rutile TiO2 (P42/mnm), Ta on Ti's site, charge 0, spin 1/2, about C2v symmetry, nucleus: Ti with 6 O at 1.93 to 2.00 Å, 3.56 Å from the atom with the most spin, mean of 2 alike | PBEsol on HSE06 geometries (remark: not checked against measurements; the defect's images may have set the spin's place) | C_Q(⁴⁷Ti): -12.0 MHz
antiferrodistortive TiSrO3, Cr dopant on a Ti site, charge +1, spin 1/2, about C1 symmetry, nucleus: Ti with 6 O at 1.83 to 2.09 Å, 3.94 Å from the atom with the most spin | HSE06 (remark: not checked against measurements; some of the distortion may be the host's own; the sign means little, as η is near 1) | C_Q(⁴⁷Ti): -3.18 MHz | asymmetry parameter of the electric-field-gradient (EFG) tensor: 0.93
wurtzite AlN (P63mc), complex formed by a Ti dopant on an Al site and an interstitial H atom, charge -2, spin 1, about Cs symmetry, nucleus: Ti with 1 H at 1.76 Å and 4 N at 2.11 to 2.19 Å, part of the defect and with the most spin | DD-PBE0 on HSE06 geometries (remark: not checked against measurements) | C_Q(⁴⁷Ti): -35.8 MHz